Calculated properties

compound & space group & system & functional & remark & ²⁹Si isotropic hyperfine coupling constant [MHz] & axial spin-dipolar term b of the ²⁹Si A-tensor (A∥ = a$_{iso}$ + 2b) [MHz] \\
\hline
3C-SiC & F-43m & Be on Si's site, 3C polytype, charge -1, spin 1/2, about C3v symmetry, nucleus: Si with 4 C at 1.86 to 1.90 Å, 1.86 Å from the atom with the most spin, mean of 3 alike & DD-PBE0 on HSE06 geometries & the isotropic part lacks core polarization & 23.7 & 0.60 \\